Sr(AsF6)F (space group P-1) by r²SCAN → average Bader volume of Sr 17.0 Å^3, average Bader volume of As 5.0 Å^3, average Bader volume of F 14.6 Å^3
Y3BiS6 (space group R-3) by r2SCAN+rVV10 → average Bader volume of Y 15.3 Å^3, average Bader volume of Bi 20.9 Å^3, average Bader volume of S 32.3 Å^3
MnAu6Zn2 (space group C2/c) by r²SCAN → average Bader volume of Mn 11.2 Å^3, average Bader volume of Au 19.4 Å^3, average Bader volume of Zn 11.5 Å^3
ZrOSCl6 (space group P21/c) by r2SCAN+rVV10 → average Bader volume of Zr 11.7 Å^3, average Bader volume of O 15.8 Å^3, average Bader volume of S 13.1 Å^3, average Bader volume of Cl 31.3 Å^3
RbAgYCl6 (space group C2) by r2SCAN+rVV10 → average Bader volume of Rb 28.9 Å^3, average Bader volume of Ag 17.0 Å^3, average Bader volume of Y 14.0 Å^3, average Bader volume of Cl 34.3 Å^3
MoPd3Pt3 (space group P63/m) by r²SCAN → average Bader volume of Mo 12.4 Å^3, average Bader volume of Pd 14.5 Å^3, average Bader volume of Pt 16.5 Å^3
Fr2PbBi2 (space group C2/m) by r2SCAN+rVV10 → average Bader volume of Fr 45.3 Å^3, average Bader volume of Pb 38.1 Å^3, average Bader volume of Bi 48.0 Å^3
Bi2CoO3(SO4) (space group Pbcm) by r2SCAN+U+rVV10 → average Bader volume of Bi 19.4 Å^3, average Bader volume of Co 10.3 Å^3, average Bader volume of S 3.5 Å^3, average Bader volume of O 13.8 Å^3
CuTa2Te4 (space group Pm) by r²SCAN → average Bader volume of Cu 16.5 Å^3, average Bader volume of Ta 16.1 Å^3, average Bader volume of Te 31.0 Å^3
Y6Cu2In (space group Immm) by r²SCAN → average Bader volume of Y 22.6 Å^3, average Bader volume of Cu 29.3 Å^3, average Bader volume of In 46.1 Å^3
Y2Co2In (space group Immm) by r²SCAN → average Bader volume of Y 16.7 Å^3, average Bader volume of Co 21.1 Å^3, average Bader volume of In 27.5 Å^3
CsAgZn2Cl6 (space group C2/c) by r2SCAN+rVV10 → average Bader volume of Cs 36.8 Å^3, average Bader volume of Ag 20.5 Å^3, average Bader volume of Zn 12.5 Å^3, average Bader volume of Cl 31.2 Å^3
trithallium phosphate (space group P63) by r²SCAN → average Bader volume of Tl 32.0 Å^3, average Bader volume of P 2.9 Å^3, average Bader volume of O 15.1 Å^3
Hf3Ta2Ge3 (space group P63/mcm) by r²SCAN → average Bader volume of Hf 16.4 Å^3, average Bader volume of Ta 16.0 Å^3, average Bader volume of Ge 20.9 Å^3
CsGe (space group P-43n) by r²SCAN → average Bader volume of Cs 42.7 Å^3, average Bader volume of Ge 38.4 Å^3
YGe2 (space group Cmmm) by r²SCAN → average Bader volume of Y 15.7 Å^3, average Bader volume of Ge 24.4 Å^3
Sc3Zr2 (space group R-3m) by r²SCAN → average Bader volume of Sc 18.7 Å^3, average Bader volume of Zr 32.2 Å^3
Sn2AsS (space group R-3m) by r²SCAN → average Bader volume of Sn 21.8 Å^3, average Bader volume of As 26.4 Å^3, average Bader volume of S 25.6 Å^3
LiUI4Br2 (space group C2/m) by r2SCAN+rVV10 → average Bader volume of Li 3.9 Å^3, average Bader volume of U 19.7 Å^3, average Bader volume of I 49.2 Å^3, average Bader volume of Br 39.5 Å^3
RhGeTe4 (space group Cmc21) by r2SCAN+rVV10 → average Bader volume of Rh 18.2 Å^3, average Bader volume of Ge 18.6 Å^3, average Bader volume of Te 33.3 Å^3
Mg7TiH16 (space group Fm-3m) by r²SCAN → average Bader volume of Mg 5.4 Å^3, average Bader volume of Ti 11.1 Å^3, average Bader volume of H 9.7 Å^3
Y8SnBi3Te4 (space group R-3m) by r2SCAN+rVV10 → average Bader volume of Y 17.3 Å^3, average Bader volume of Sn 42.5 Å^3, average Bader volume of Bi 43.4 Å^3, average Bader volume of Te 42.2 Å^3
CsLiAgCl3 (space group Cmcm) by r2SCAN+rVV10 → average Bader volume of Cs 38.3 Å^3, average Bader volume of Li 3.6 Å^3, average Bader volume of Ag 20.1 Å^3, average Bader volume of Cl 31.1 Å^3
Zr2TiAg (space group P4/mmm) by r²SCAN → average Bader volume of Zr 20.7 Å^3, average Bader volume of Ti 15.8 Å^3, average Bader volume of Ag 23.2 Å^3
Zr3V2Ga6 (space group Pmmn) by r²SCAN → average Bader volume of Zr 15.5 Å^3, average Bader volume of V 13.0 Å^3, average Bader volume of Ga 19.3 Å^3
Ba2Al3 (space group C2/c) by r²SCAN → average Bader volume of Ba 31.6 Å^3, average Bader volume of Al 31.2 Å^3
K2NaHoCl6 (space group P21/c) by r2SCAN+rVV10 → average Bader volume of K 21.3 Å^3, average Bader volume of Na 8.9 Å^3, average Bader volume of Ho 14.4 Å^3, average Bader volume of Cl 34.3 Å^3
Hf6Co5Ni (space group Immm) by r²SCAN → average Bader volume of Hf 14.1 Å^3, average Bader volume of Co 17.7 Å^3, average Bader volume of Ni 17.4 Å^3
NaCaAlF6 (space group P321) by r²SCAN → average Bader volume of Na 7.8 Å^3, average Bader volume of Ca 12.2 Å^3, average Bader volume of Al 3.0 Å^3, average Bader volume of F 15.4 Å^3
CoPtO4 (space group P21/c) by r2SCAN+U → average Bader volume of Co 7.1 Å^3, average Bader volume of Pt 11.5 Å^3, average Bader volume of O 10.0 Å^3
C30H28Cl2N4O2Pt (space group P-1) by r2SCAN+rVV10 → average Bader volume of N 10.8 Å^3, average Bader volume of H 6.6 Å^3, average Bader volume of Pt 20.5 Å^3, average Bader volume of C 10.3 Å^3, average Bader volume of O 13.1 Å^3, average Bader volume of Cl 31.6 Å^3
Ta2NbMo8 (space group C2/m) by r²SCAN → average Bader volume of Ta 15.6 Å^3, average Bader volume of Nb 14.5 Å^3, average Bader volume of Mo 16.6 Å^3